Rb<sub>2</sub>HgTeS [P2<sub>1</sub>/m] was studied in r²SCAN+rVV10, where its principal EFG component V<sub>zz</sub> at the Te site equals 31.6 ×10²¹ V/m², its η<sub>Q</sub>(Te) equals 1, its principal EFG component V<sub>zz</sub> at the S site equals 15.4 ×10²¹ V/m², its η<sub>Q</sub>(S) equals 0.28, its S NQCC (absolute value) equals 25.9 MHz and its highest-frequency S NQR line equals 13.1 MHz. Within r²SCAN+U, FrPu<sub>2</sub>Cl<sub>6</sub> [C2/m] is found to have a mean atomic volume of 40.3 Å³/atom. Within r²SCAN+rVV10, NaUZrSe<sub>4</sub> [Imma] is found to have a net magnetization of 0.43 μ_B/atom. CoSn2 [C2/m] was studied in r2SCAN meta-GGA, where its computed band gap with SOC equals 0.00 eV.